{"formula": "α-Sr2VO4", "sg": "I4/mmm", "case": "Ga substituting for V, 1 in 5", "xc": "r2SCAN", "substitution energy E_sub [eV]": 2.04}
{"formula": "Ba3SrPt", "sg": "R-3m", "case": "Eu atom occupying a Sr lattice site, 1 in 7", "xc": "PBEsol", "substitution energy E_sub [eV]": 0.29}
{"formula": "ordered LaFeGe0.5Si0.5", "sg": "P4mm", "case": "Sn atom occupying a Si lattice site, 1 in 4", "xc": "BEEF-vdW", "remark": "doubtful: it includes the strain energy of another functional's geometry", "substitution energy E_sub [eV]": 1.00}
{"formula": "Hf2AuN", "sg": "P63/mmc", "case": "Ag atom occupying an Au lattice site, 1 in 8", "xc": "r2SCAN", "substitution energy E_sub [eV]": 1.00}